Calculated properties

We ran PBE on CrMn5C2 [Pmn21] and found that its volume is 9.3 Å³/atom.